Calculated properties

crystal & symmetry & theory & result \\
\hline
Ag₃AuLa₂ & No. 25 & PET-OMat-S (machine-learned potential) & lowest optical-branch frequency at the BZ center (negative for an imaginary mode) 48.20 1/cm \\
Cr2MoVN4 & P3m1 & MACE-MPA-0 (machine-learned potential) & volume 9.0 Å^3/atom \\